Simulation summary

crystal, space group, method, result
MgSn2O5, Cmcm, Boltzmann equation in r2SCAN, "share of the lattice thermal conductivity that is tunnelling between modes at 300 K by the Boltzmann equation in r2SCAN 3.15 %; ratio of the best direction's lattice thermal conductivity to the worst's at 300 K by the Boltzmann equation in r2SCAN 1.17; lattice thermal conductivity in r2SCAN at 300 K in the worst direction 10.0 W/(m K); mean width of the phonons, as a share of their frequency, at 300 K by the Boltzmann equation in r2SCAN 2.27 %; mean lattice thermal conductivity at 300 K by the Boltzmann equation in r2SCAN 11.07 W/(m K)"
ordered MoTe0.5S1.5, P3m1, Boltzmann equation in r2SCAN+rVV10, "share of the lattice thermal conductivity that is tunnelling between modes at 300 K by the Boltzmann equation in r2SCAN 0.09 %; ratio of the best direction's lattice thermal conductivity to the worst's at 300 K by the Boltzmann equation in r2SCAN 46.24; lattice thermal conductivity in r2SCAN with dispersion forces at 300 K in the worst direction 1.27 W/(m K); mean width of the phonons, as a share of their frequency, in r2SCAN with dispersion forces at 300 K 0.3 %; mean lattice thermal conductivity at 300 K by the Boltzmann equation in r2SCAN 39.49 W/(m K)"
CuAl5Te8, P-42m, Boltzmann equation in r2SCAN+rVV10, "share of the lattice thermal conductivity that is tunnelling between modes at 300 K by the Boltzmann equation in r2SCAN 1.61 %; ratio of the best direction's lattice thermal conductivity to the worst's at 300 K by the Boltzmann equation in r2SCAN 1.44; lattice thermal conductivity in its worst direction at 300 K by the Boltzmann equation in r2SCAN 4.06 W/(m K); mean width of the phonons, as a share of their frequency, at 300 K by the Boltzmann equation in r2SCAN 1.00 %; mean lattice thermal conductivity at 300 K by the Boltzmann equation in r2SCAN 5.26 W/(m K)"
Na3NbO4, C2/m, Boltzmann equation in r2SCAN, "share of the lattice thermal conductivity that is tunnelling between modes at 300 K by the Boltzmann equation in r2SCAN 27.23 %; ratio of the best direction's lattice thermal conductivity to the worst's at 300 K by the Boltzmann equation in r2SCAN 1.33; lattice thermal conductivity in its worst direction at 300 K by the Boltzmann equation in r2SCAN 1.70 W/(m K); mean width of the phonons, as a share of their frequency, at 300 K by the Boltzmann equation in r2SCAN 3.50 %; mean lattice thermal conductivity in r2SCAN at 300 K 2.03 W/(m K)"
YSb3S6, P21/m, Boltzmann equation in r2SCAN+rVV10, "share of the lattice thermal conductivity that is tunnelling between modes at 300 K by the Boltzmann equation in r2SCAN 15.18 %; mean width of the phonons, as a share of their frequency, at 300 K by the Boltzmann equation in r2SCAN 4.20 %; mean lattice thermal conductivity at 300 K by the Boltzmann equation in r2SCAN 1.63 W/(m K)"
BaPo, Fm-3m, Boltzmann equation in r2SCAN, "share of the lattice thermal conductivity that is tunnelling between modes at 300 K by the Boltzmann equation in r2SCAN 1.00 %; ratio of the best direction's lattice thermal conductivity to the worst's at 300 K by the Boltzmann equation in r2SCAN 1.00; lattice thermal conductivity in its worst direction at 300 K by the Boltzmann equation in r2SCAN 5.59 W/(m K); mean width of the phonons, as a share of their frequency, at 300 K by the Boltzmann equation in r2SCAN 1.10 %; mean lattice thermal conductivity at 300 K by the Boltzmann equation in r2SCAN 5.59 W/(m K); mean lattice thermal conductivity in r2SCAN at 300 K in grains of 20 nm 2.15 W/(m K)"
KGa3, I-4m2, Boltzmann equation in r2SCAN, "share of the lattice thermal conductivity that is tunnelling between modes at 300 K by the Boltzmann equation in r2SCAN 13.00 %; ratio of the best direction's lattice thermal conductivity to the worst's at 300 K by the Boltzmann equation in r2SCAN 1.05; lattice thermal conductivity in its worst direction at 300 K by the Boltzmann equation in r2SCAN 1.29 W/(m K); mean width of the phonons, as a share of their frequency, at 300 K by the Boltzmann equation in r2SCAN 2.90 %; mean lattice thermal conductivity in r2SCAN at 300 K 1.32 W/(m K)"
ZnAlAsS, R3m, Boltzmann equation in r2SCAN+rVV10, "share of the lattice thermal conductivity that is tunnelling between modes at 300 K by the Boltzmann equation in r2SCAN 0.51 %; ratio of the best direction's lattice thermal conductivity to the worst's at 300 K by the Boltzmann equation in r2SCAN 1.05; lattice thermal conductivity in its worst direction at 300 K by the Boltzmann equation in r2SCAN 19.00 W/(m K); mean width of the phonons, as a share of their frequency, at 300 K by the Boltzmann equation in r2SCAN 0.98 %; mean lattice thermal conductivity at 300 K by the Boltzmann equation in r2SCAN 19.63 W/(m K)"
Ge3AsP2, C2/m, Boltzmann equation in r2SCAN+rVV10, "share of the lattice thermal conductivity that is tunnelling between modes at 300 K by the Boltzmann equation in r2SCAN 0.31 %; ratio of the best direction's lattice thermal conductivity to the worst's at 300 K by the Boltzmann equation in r2SCAN 15.88; lattice thermal conductivity in its worst direction at 300 K by the Boltzmann equation in r2SCAN 2.45 W/(m K); mean width of the phonons, as a share of their frequency, at 300 K by the Boltzmann equation in r2SCAN 0.34 %; mean lattice thermal conductivity at 300 K by the Boltzmann equation in r2SCAN 19.73 W/(m K)"
wurtzite-derived Mg2SbN3, -, Boltzmann equation in r2SCAN, "share of the lattice thermal conductivity that is tunnelling between modes at 300 K by the Boltzmann equation in r2SCAN 0.36 %; ratio of the best direction's lattice thermal conductivity to the worst's at 300 K by the Boltzmann equation in r2SCAN 1.25; lattice thermal conductivity in its worst direction at 300 K by the Boltzmann equation in r2SCAN 38.33 W/(m K); mean width of the phonons, as a share of their frequency, at 300 K by the Boltzmann equation in r2SCAN 0.48 %; mean lattice thermal conductivity in r2SCAN at 300 K 41.7 W/(m K)"
brownmillerite Ca2Al2O5, -, Boltzmann equation in r2SCAN, "share of the lattice thermal conductivity that is tunnelling between modes at 300 K by the Boltzmann equation in r2SCAN 16.16 %; ratio of the best direction's lattice thermal conductivity to the worst's at 300 K by the Boltzmann equation in r2SCAN 1.34; lattice thermal conductivity in its worst direction at 300 K by the Boltzmann equation in r2SCAN 4.64 W/(m K); mean width of the phonons, as a share of their frequency, in r2SCAN at 300 K 3.7 %; mean lattice thermal conductivity at 300 K by the Boltzmann equation in r2SCAN 5.46 W/(m K)"
ordered Hf0.5Ti0.5O2, P21212, Boltzmann equation in r2SCAN, "share of the lattice thermal conductivity that is tunnelling between modes at 300 K by the Boltzmann equation in r2SCAN 11.00 %; ratio of the best direction's lattice thermal conductivity to the worst's at 300 K by the Boltzmann equation in r2SCAN 1.85; lattice thermal conductivity in its worst direction at 300 K by the Boltzmann equation in r2SCAN 3.41 W/(m K); mean width of the phonons, as a share of their frequency, at 300 K by the Boltzmann equation in r2SCAN 3.30 %; mean lattice thermal conductivity in r2SCAN at 300 K 4.91 W/(m K)"
K2NaAlAs2, Ibam, Boltzmann equation in r2SCAN+rVV10, "share of the lattice thermal conductivity that is tunnelling between modes at 300 K by the Boltzmann equation in r2SCAN 5.00 %; ratio of the best direction's lattice thermal conductivity to the worst's at 300 K by the Boltzmann equation in r2SCAN 2.42; lattice thermal conductivity in its worst direction at 300 K by the Boltzmann equation in r2SCAN 1.42 W/(m K); mean width of the phonons, as a share of their frequency, at 300 K by the Boltzmann equation in r2SCAN 1.50 %; mean lattice thermal conductivity in r2SCAN with dispersion forces at 300 K 2.39 W/(m K)"
orthorhombic CaHfO3, Pnma, Boltzmann equation in r2SCAN, "share of the lattice thermal conductivity that is tunnelling between modes at 300 K by the Boltzmann equation in r2SCAN 10.14 %; ratio of the best direction's lattice thermal conductivity to the worst's at 300 K by the Boltzmann equation in r2SCAN 1.17; lattice thermal conductivity in r2SCAN at 300 K in the worst direction 4.47 W/(m K); mean width of the phonons, as a share of their frequency, at 300 K by the Boltzmann equation in r2SCAN 2.34 %; mean lattice thermal conductivity at 300 K by the Boltzmann equation in r2SCAN 4.91 W/(m K)"
HgSnAs2, I-42d, Boltzmann equation in r2SCAN+rVV10, "share of the lattice thermal conductivity that is tunnelling between modes at 300 K by the Boltzmann equation in r2SCAN 8.45 %; mean width of the phonons, as a share of their frequency, in r2SCAN with dispersion forces at 300 K 2.6 %"
Sc3GaO6, R-3, Boltzmann equation in r2SCAN, "share of the lattice thermal conductivity that is tunnelling between modes at 300 K by the Boltzmann equation in r2SCAN 6.36 %; ratio of the best direction's lattice thermal conductivity to the worst's at 300 K by the Boltzmann equation in r2SCAN 1.09; lattice thermal conductivity in its worst direction at 300 K by the Boltzmann equation in r2SCAN 12.03 W/(m K); mean width of the phonons, as a share of their frequency, in r2SCAN at 300 K 1.5 %; mean lattice thermal conductivity in r2SCAN at 300 K 12.73 W/(m K)"
LiAgCl4, C2/c, Boltzmann equation in r2SCAN+rVV10, "share of the lattice thermal conductivity that is tunnelling between modes at 300 K by the Boltzmann equation in r2SCAN 14.40 %; ratio of the lattice thermal conductivity in r2SCAN with dispersion forces at 300 K in the best direction to that in the worst 2.61; lattice thermal conductivity in its worst direction at 300 K by the Boltzmann equation in r2SCAN 0.58 W/(m K); mean width of the phonons, as a share of their frequency, in r2SCAN with dispersion forces at 300 K 7.9 %; mean lattice thermal conductivity at 300 K by the Boltzmann equation in r2SCAN 1.14 W/(m K)"
Na3VOS3, Pnma, Boltzmann equation in r2SCAN+rVV10, "share of the lattice thermal conductivity that is tunnelling between modes at 300 K by the Boltzmann equation in r2SCAN 18.09 %; ratio of the best direction's lattice thermal conductivity to the worst's at 300 K by the Boltzmann equation in r2SCAN 1.79; lattice thermal conductivity in its worst direction at 300 K by the Boltzmann equation in r2SCAN 1.12 W/(m K); mean width of the phonons, as a share of their frequency, at 300 K by the Boltzmann equation in r2SCAN 5.25 %; mean lattice thermal conductivity in r2SCAN with dispersion forces at 300 K 1.6 W/(m K)"
BaTe2O6, Cmcm, Boltzmann equation in r2SCAN, "share of the lattice thermal conductivity that is tunnelling between modes at 300 K by the Boltzmann equation in r2SCAN 19.00 %; ratio of the lattice thermal conductivity in r2SCAN at 300 K in the best direction to that in the worst 3.63; lattice thermal conductivity in r2SCAN at 300 K in the worst direction 0.71 W/(m K); mean width of the phonons, as a share of their frequency, in r2SCAN at 300 K 3.6 %; mean lattice thermal conductivity at 300 K by the Boltzmann equation in r2SCAN 1.81 W/(m K)"
YWB4, Pbam, Boltzmann equation in r2SCAN, "share of the lattice thermal conductivity that is tunnelling between modes at 300 K by the Boltzmann equation in r2SCAN 0.57 %; ratio of the best direction's lattice thermal conductivity to the worst's at 300 K by the Boltzmann equation in r2SCAN 1.63; lattice thermal conductivity in its worst direction at 300 K by the Boltzmann equation in r2SCAN 33.20 W/(m K); mean width of the phonons, as a share of their frequency, at 300 K by the Boltzmann equation in r2SCAN 0.36 %; mean lattice thermal conductivity at 300 K by the Boltzmann equation in r2SCAN 41.40 W/(m K)"
IrSb2, P21/c, Boltzmann equation in r2SCAN, "share of the lattice thermal conductivity that is tunnelling between modes at 300 K by the Boltzmann equation in r2SCAN 0.38 %; ratio of the lattice thermal conductivity in r2SCAN at 300 K in the best direction to that in the worst 1.3; lattice thermal conductivity in r2SCAN at 300 K in the worst direction 15.38 W/(m K); mean width of the phonons, as a share of their frequency, in r2SCAN at 300 K 0.2 %; mean lattice thermal conductivity at 300 K by the Boltzmann equation in r2SCAN 18.29 W/(m K)"
monoclinic CaGa2O4, -, Boltzmann equation in r2SCAN, "share of the lattice thermal conductivity that is tunnelling between modes at 300 K by the Boltzmann equation in r2SCAN 31.52 %; ratio of the lattice thermal conductivity in r2SCAN at 300 K in the best direction to that in the worst 1.16; lattice thermal conductivity in r2SCAN at 300 K in the worst direction 2.11 W/(m K); mean width of the phonons, as a share of their frequency, in r2SCAN at 300 K 2.7 %; mean lattice thermal conductivity at 300 K by the Boltzmann equation in r2SCAN 2.26 W/(m K)"
Y3IrO6, R-3, Boltzmann equation in r2SCAN, "share of the lattice thermal conductivity that is tunnelling between modes at 300 K by the Boltzmann equation in r2SCAN 4.99 %; ratio of the best direction's lattice thermal conductivity to the worst's at 300 K by the Boltzmann equation in r2SCAN 1.46; lattice thermal conductivity in its worst direction at 300 K by the Boltzmann equation in r2SCAN 6.50 W/(m K); mean width of the phonons, as a share of their frequency, in r2SCAN at 300 K 1.4 %; mean lattice thermal conductivity at 300 K by the Boltzmann equation in r2SCAN 8.49 W/(m K)"
MgGeAs2, I-42d, Boltzmann equation in r2SCAN+rVV10, "share of the lattice thermal conductivity that is tunnelling between modes at 300 K by the Boltzmann equation in r2SCAN 1.03 %; ratio of the best direction's lattice thermal conductivity to the worst's at 300 K by the Boltzmann equation in r2SCAN 1.12; lattice thermal conductivity in its worst direction at 300 K by the Boltzmann equation in r2SCAN 14.24 W/(m K); mean width of the phonons, as a share of their frequency, at 300 K by the Boltzmann equation in r2SCAN 0.64 %; mean lattice thermal conductivity at 300 K by the Boltzmann equation in r2SCAN 14.80 W/(m K); mean lattice thermal conductivity in r2SCAN with dispersion forces at 300 K in grains of 20 nm 3.215 W/(m K)"